Ru(0001) (clean surface), reacted HCl (split into Cl (on Ru) and H (on Ru)), 0.99 nm⁻² coverage
functional: r2SCAN on r2SCAN+rVV10 geometries
remark: other products may be lower
work function (WF) of the surface with the adsorbed species: 4.99 eV

bare Mo(110), reacted CO2 (split into O (on Mo) and CO (on Mo)), coverage 0.89 per nm²
functional: r2SCAN on r2SCAN+rVV10 geometries
remark: other products may be lower
work function (WF) of the surface with the adsorbed species: 4.84 eV